trigonal SbAs2I9 in P3
functional: r²SCAN+rVV10
average volume per atom: 39.4 Å³/atom

KSrSiTe3 in C2/m
functional: r2SCAN meta-GGA
K_0: 18 GPa

triclinic KMnSiO2F4 in P-1
functional: r²SCAN+U
computed energy gap: 1.79 eV

orthorhombic RuSbAs(102) surface in P212121
functional: RPBE
remark: on (102), nearest to Ru
RPBE energy barrier for dissociative chemisorption of H2(g): 0.10 eV
ΔE‡(H2* dissociation, RPBE): 0.07 eV
RPBE energy of the H2 dissociation transition state relative to the gas-phase molecule and clean surface: -0.30 eV
DFT-RPBE energy of side-by-side H2 dissociation products: -0.31 eV

monoclinic SbS2 in C2/m
functional: r2SCAN meta-GGA
ε_∞ (r2SCAN): 10.69

cubic lanthanum trihydride in Pm-3m
functional: HSE06 hybrid DFT
computed direct band gap: 3.36 eV
theoretical density: 2.38 g/cc
experiment: LaH3 (Fm-3m): optical gap = 1.87 eV; LaH3 (cubic, Fm-3m): density = 5.36 g/cm³ (298 K)

triclinic Li5Ba6Cu5CdGe4Si2S24 in P1
functional: r2SCAN meta-GGA
decomposition energy ΔE_d (compound minus competing phases): 26 meV/atom

cubic NiGe2F6 in Pa-3
functional: r²SCANh
E_form: -2.31 eV/atom

Ba24AuIn16P31 in P1
functional: r2SCAN meta-GGA
E_form: -1.00 eV/atom

tetragonal LiAl2AsS2 in I-4m2, germanium atom occupying an arsenic lattice site
functional: the study of a defect (r²SCAN+rVV10, against HSE06's band edges)
defect formation energy E_f (E_F at midgap, most favorable chemical potentials): 1.06 eV

tetragonal iron digermanide(101) surface in I4/mcm, slab: large
functional: r2SCAN meta-GGA
r2SCAN-calculated carbon adsorption energy ΔE_C: 3.48 eV
r2SCAN-calculated oxygen adsorption energy ΔE_O: 0.41 eV
r2SCAN-calculated ΔΔE_ads(C − O): 3.06 eV

La23RuO24(O2)12 in Pm, (011) surface
functional: r2SCAN meta-GGA
specific surface energy: 0.73 J/m2

trigonal Rh2WO6 in P-31m
functional: DFT (PBEsol)
average volume per atom: 10.3 Å³/atom

orthorhombic Ba2Sb2O5 in Pnma
functional: r2SCAN meta-GGA
computed energy gap: 2.80 eV

orthorhombic scandium molybdate in Pbcn
functional: r2SCAN meta-GGA
magnetic moment: 0.00 μB/atom

tetragonal Cs4IrSn8Sb in I4mm
functional: r²SCAN+rVV10
theoretical density: 4.88 g/cc
decomposition energy ΔE_d (compound minus competing phases): 81 meV/atom
energy of cohesion: 3.25 eV/atom

monoclinic TlNbO4 in P2/c, neutral missing oxygen atom, under oxygen-rich conditions
functional: HSE06 hybrid DFT
formation enthalpy: 2.10 eV

NaScSnO4 in P21/c
functional: r2SCAN meta-GGA
K_0: 129 GPa

orthorhombic perovskite calcium hafnium sulfide
functional: r²SCAN+rVV10
E_form: -2.06 eV/atom

KV2Mo2O8(AsO4) in P-1
functional: r²SCAN+rVV10
largest atomic magnetic moment: 1.41 μB
spontaneous magnetization: 0.00 T
magnetic energy difference ΔE = E_other − E_FM (lowest-energy other order): -13 meV per magnetic atom

orthorhombic osmium ditelluride in Pnnm
functional: rev-vdW-DF2
magnetic moment: 0.00 μB/atom

cubic Ti6InGa(210) surface in Pm-3
functional: DFT (PBEsol)
specific surface energy: 2.03 J/m2

monoclinic Sn2(OH)Cl2F3 in C2/m
functional: r²SCAN+rVV10
average volume per atom: 17.6 Å³/atom

Ga5Cr(BO3)6 in P-1
functional: r2SCAN meta-GGA
E_form: -2.37 eV/atom

monoclinic CaCeNb2O8 in C2
functional: r2SCAN meta-GGA
average volume per atom: 12.6 Å³/atom

LiCu2Se2 in P-421m, (001) surface
functional: r2SCAN meta-GGA
specific surface energy: 0.42 J/m2

tetragonal SrLaAlTiO6 in P4mm
functional: HSE06 hybrid DFT
average volume per atom: 11.3 Å³/atom

tetragonal Nb4O5(110) surface in P42/nmc
functional: r2SCAN meta-GGA
specific surface energy: 1.86 J/m2

orthorhombic KTmZrSe4 in Pnma
functional: r²SCAN+rVV10
modulus of elasticity in shear: 28 GPa
Young's modulus (Y): 72 GPa

trigonal CsK3Ba8O10 in P-3m1
functional: r²SCAN+rVV10
K_0: 31 GPa

CaY2HfTe6 in C2/m
functional: r²SCAN+rVV10
theoretical density: 5.72 g/cc
decomposition energy ΔE_d (compound minus competing phases): 49 meV/atom
energy of cohesion: 4.73 eV/atom

Ca2Ti5O9 in P-1
functional: r²SCAN+U
average volume per atom: 11.1 Å³/atom